Computed values

GaInLa2O6 (space group #146)
functional: DFT (PBEsol)
formation energy from the elements: -2.51 eV per atom

BiSbSe3 (space group Cc), -1% biaxial strain in the (100) plane
functional: HSE06@PBE
calculated direct band gap: 1.595 eV

BiLi2AsF12 (space group #2), ε_biax = +0.8% in the (001) plane
functional: DFT (PBE)
energy difference ΔE with respect to the unstrained lattice: 0.190 meV/atom
average in-plane stress (tensile positive): 0.260 GPa

MoNbN2 (space group #187)
functional: DFT (PBEsol)
volume per atom: 10.2 Å³/atom